{"compound": "dangling-bond center P2O≡In• near the interface between Al2O3 and an In-terminated InP(001) substrate", "system": "0.4 Å into the InP from interface 2, the lower cation-terminated (001) face of InP against Al2O3, total charge +1, reaction: In-H + H on an anion → bare In + H2", "method": "DFT-r2SCAN", "remark": "one path at one site in one model; not checked against measurements", "energy of the initial state relative to the neutral dangling bond alone, H2 in the gas and a hole at the valence edge of InP [eV]": -1.55, "energy of the transition state relative to the neutral dangling bond alone, H2 in the gas and a hole at the valence edge of InP [eV]": -0.89, "energy of the final state relative to the neutral dangling bond alone, H2 in the gas and a hole at the valence edge of InP [eV]": -1.20}